compound; space group; system; theory; result
Sc3TiN4; No. 65; oxygen on the nitrogen site (next to 5 Sc and 1 Ti), 1 in 16; OFR2; density of states within about 0.4 eV of the Fermi energy 0.218 states/eV per atom
HgZn4S4Se; No. 44; (100) surface plane, 5.8 Å film; r2SCAN meta-GGA; electron affinity χ 3.91 eV